formula	system	method	remark	average a-axis polar displacement of magnesium atoms [Å]	average polar shift of Mg in the b direction [Å]	avg. Mg polar shift ∥ c [Å]	ionic polarization calculated from formal charges [μC/cm²]
rock-salt MgO with 2 Be for Mg in 16 formula units	one quasi-random cell, (111) film at 0% biaxial strain, space group Cm, pseudocubic axes a ≤ b ≤ c	DFT-LDA	not checked against measurements; includes local shifts around the defects	0.025	0.025	0.010	18.8
rock-salt MgO supercell with 4 of its 16 Mg atoms replaced by Be	one quasi-random cell, (111) film at +2% biaxial strain, space group P1, pseudocubic axes a ≤ b ≤ c	GGA-PBEsol	not checked against measurements; for one orientation of the dopants; includes local shifts around the defects	0.051	0.058	0.077	53.3
rock-salt MgO supercell with 1 of its 16 Mg atoms replaced by Be	(111) film at +2% biaxial strain, space group Cm, pseudocubic axes a ≤ b ≤ c	GGA-PBEsol	not checked against measurements; includes local shifts around the defects	0.019	0.021	0.021	12.5
rock-salt MgO with 1 Be for Mg in 16 formula units	(001) film clamped to the lattice of VN, space group Cm, pseudocubic axes a ≤ b	GGA-PBEsol	not checked against measurements; includes local shifts around the defects	0.009	0.009	0.023	9.1